Simulation summary

[MACE-MPA-0 (machine-learned potential)] Sc₂HfInC in P4/mmm, No. 123, +1.5% uniaxial deformation along [110], cell otherwise fixed: lowest zone-center optical phonon frequency (negative if imaginary) = 77.47 cm⁻¹
[r2SCAN meta-GGA] ordered CaS₀.₂₅Se₀.₇₅ in P4/mmm, No. 123: GH = 37.59 GPa, Young's modulus (Voigt–Reuss–Hill average) = 91.51 GPa, second-order elastic constant C11 = 101.8 GPa, second-order elastic constant C12 = 39.47 GPa, second-order elastic constant C13 = 20.46 GPa
[r²SCAN+D4] Mg4ZnS2Te3 in Imm2: hole effective mass mh* harmonically averaged over directions = 0.595 m_e
[PBEsol on HSE06 bands with spin–orbit coupling] ordered In₀.₂₅Ga₀.₂₅Al₀.₅N in I-4, No. 82: isotropically averaged electron mobility μe at 300 K = 796.8 cm²/Vs, electron mobility perpendicular to the c axis at 300 K = 830.8 cm²/Vs, μe along c at 300 K = 728.7 cm²/Vs, electron mobility at 300 K averaged over directions in the strained plane = 830.8 cm²/Vs, out-of-plane component of the electron mobility μn under in-plane strain (300 K) = 728.7 cm²/Vs, μp at 300 K (isotropic average) = 25.38 cm²/Vs
[SevenNet-0 (machine-learned potential)] In4AlBi5 in I-4: average volume per atom = 39 Å³/atom
[r2SCAN meta-GGA] Al5PAs3Sb in Imm2: unit cell dimension a = 4.058 angstrom, cell length b = 4.059 angstrom, c-axis length = 28.65 angstrom, mass per unit volume = 3.607 g/cm³, average nearest-neighbour interatomic distance = 2.466 angstrom
[PBEsol+SOC] AgAcPb2Se4 in I4/mmm (remark: doubtful: it includes the strain energy of another functional's geometry): E_f = -0.8 eV per atom
[r2SCAN meta-GGA] Mg2CdZnO4 in Pmmm (remark: without LO-TO splitting): highest optical phonon frequency at Γ = 571 cm⁻¹
[DFT (PBEsol)] LiSc₂NbO₆ in R3, No. 146: static dielectric constant ε0 = 21
[PET-OMat-S (machine-learned potential)] YV₂Ga₂ in I4/mmm, No. 139, pressurized to 10 GPa: lowest zone-center optical phonon frequency (negative if imaginary) = 152.7 cm⁻¹
[optB88-vdW] Y₂Ir₂In in Immm, No. 71, (100) in-plane biaxial strain of -1.5%: DOS near EF (about ±0.2 eV) = 0.684 states/eV per atom
[DFT (PBEsol)] chalcopyrite AgGaTe₂, -1.5% strain applied along the [110] axis: lowest zone-center optical phonon frequency (negative if imaginary) = 30.87 cm⁻¹
[r2SCAN meta-GGA] AgCd₂AlS₄ in I-42m, No. 121: mass per unit volume = 4.353 g/cm³, average nearest-neighbour interatomic distance = 2.370 angstrom, unit cell dimension a = 5.817 angstrom, c-axis length = 11.00 angstrom, ⟨d⟩ from the Cd site to its 4 NNs = 2.539 angstrom
[MACE-MPA-0 (machine-learned potential)] In₆AlN₆Sb in R3m, No. 160: E_f = -0.1 eV per atom
[rVV10] cinnabar-type HgO, +2.4% uniaxial deformation along [0001], cell otherwise fixed: E(ε) − E(0) = 2.080 meV per atom, σ (uniaxial, tension positive) = 1.603 GPa
[r2SCAN meta-GGA] LaZnAl in Imm2, -2% biaxial strain in the (001) plane: DOS near EF (about ±0.2 eV) = 0.503 states/eV per atom, E(ε) − E(0) = 7.240 meV per atom, mean in-plane stress σ∥ (positive = tensile) = -2.466 GPa